PBE run on Ti2GeSi3 (1 0 0) surface in C2, thickness t = 8.5 Å finished: work function φ = 4.21 eV
rev-vdW-DF2 run on 1T-HfS2 in P-3m1, sheet, 2 layers finished: directionally averaged hole effective mass (harmonic mean) = 0.256 m0